Calculated properties

We ran r2SCAN on neutral interstitial H (H$_{i}$) in calcium gallate (CaGa$_{2}$O$_{4}$) (space group Fd$\bar{3}$m) (28-site supercell, all Δμ = 0 relative to the elemental phases) (remark: doubtful: the cells may differ in a second way, such as a distortion that only some of them made, so their differences needn't come from the stated change) and found that its formation energy E$_{f}$ is 1.9 eV.